compound & symmetry & system & theory & remark & result \\
\hline
ordered Ga₀.₅Al₀.₅Sb & No. 115 & Mn in an interstitial position (Mnᵢ), ordered alloy & HSE06 & - & d_min(Mn–Ga), q = +2 2.78 angstrom; d_min(Mn–Ga), q = +1 2.60 angstrom \\
freestanding ZrO₂ membrane with (011) faces and 8 cation layers, derived from the polar oIII polymorph (Pca2_1) & - & polar axis along c, 1 H₂O adsorbed on each surface per 38 Å² cell & one-shot HSE06 on r²SCAN+rVV10 orbitals and geometries & the same calculation in r2SCAN+rVV10 missed its lab check; includes the effect of the field from its faces' net charge; the bare film is only metastable; it may have no barrier to the lower form; only metastable & average adsorption energy E_ads per H₂O molecule, referenced to the clean slab (negative if favourable) -1.725 eV \\
polar orthorhombic (Pca21) Hf0.5Zr0.5O2 with Ga on 12.5% of the cation sites and compensating vacancies on 3.12% of the O sites & - & clamped to the polar phase's (111) plane at -2% biaxial strain, in its own lowest orientation, one quasi-random Hf14Zr14Ga4O62 cell & r²SCAN+rVV10 & the best-oriented polar phase is strongly distorted & mean Bader charge on Ga atoms 2.01 e; mean Bader charge on Hf atoms 2.72 e; mean Bader charge on Zr atoms 2.68 e; mean Bader charge on O atoms -1.35 e \\
GaAl3P4 & P-43m & Pt on Al's site, an ordered alloy & G₀W₀@r²SCAN + r²SCAN relaxation energies & spin-orbit coupling matters here, and is left out; less sure for a partly filled d or f shell; a charge may not be stable; a doubtful quasiparticle; not converged with the cell's size; not checked against measurements & (+2/+1) thermodynamic transition level above the valence band edge 0.29 eV \\
a Si vacancy near the interface of SiO2 on 4H-SiC(11-20) & - & 3.8 Å into the 4H-SiC from interface 1, at a site bonded to 4 C & HSE06 & one site in one model; this method missed its lab check & Fermi contact term of the C1̄3 hyperfine interaction on the highest-spin-density atom, charge state -1 45.3 MHz \\
α-GaN & - & substitutional Cu impurity at the Ga site (CuGa), neutral defect with 2 unpaired electrons, concentration 1 × 10²⁰ cm⁻³, directionally averaged & HSE06 (partly with r²SCAN force constants) + T-matrix and Boltzmann transport & the same calculation in r2SCAN missed its lab check; leaves out scattering by the defect's spin or reorientation; rough, as its electronic state depends on the k-points & lattice thermal conductivity κL at 200 K 149 W/m-K; lattice thermal conductivity κL at 400 K 87.3 W/m-K; lattice thermal conductivity κL at 600 K 63.9 W/m-K \\
amorphous Zn₂SiO₄ network & - & reaction Zn-O + H2 → Zn-H + H-O of one molecule with one Zn-O bond, a single bond of length 3.4 Å selected for low TS energy, target Zn bound to 3 O, departing O bound to 1 Si plus 1 Zn at 107° and 120° from the bond & transition-state theory on r²SCAN+rVV10 & not checked against measurements; a learned potential made the glass; other bonds change too; reducing the cations instead may be far more favourable; the attacked bond doesn't fully break; no tunnelling or back reaction & log10 of the frequency factor in s⁻¹ at 25 °C, zero-point term included 12.6; log10 of the frequency factor in s⁻¹ at 400 °C, zero-point term included 12.3; log10 of the frequency factor in s⁻¹ at 900 °C, zero-point term included 12.1 \\
As substituting for Si at the Σ3 (111)[1-10] symmetric tilt grain boundary in diamond-cubic Si & - & substituting on the most compressed Si site, charge 0, one solute atom per 1.16 nm² & r²SCAN & not checked against measurements; a carrier is delocalized, so it depends on the cell's size & solute binding energy relative to a substitutional site in bulk Si, negative if bound -0.04 eV \\